With r²SCAN, we obtain for FeCoSi (Pnma, orthorhombic) a modulus of rigidity of 89 GPa and a Young's modulus of elasticity of 232 GPa.